Simulation summary

| crystal | symmetry | system | functional | result |
|---|---|---|---|---|
| BaZnF₄ (barium zinc fluoride) | Cmc2₁ | (010) slab, 14.6 Å thin film | B3LYP | calculated minimum direct band gap 7.251 eV |
| ordered AlP₀.₈As₀.₂ | R3m | germanium dopant on an aluminum site (site 2 of 5), dopant: Ge, 6.67% | DFT-PBE | length of lattice vector a 3.939 Å; c 47.87 Å; average of the 4 shortest interatomic distances from the doping site 2.445 Å; ΔV/V (per-atom volumes) 0.319 % |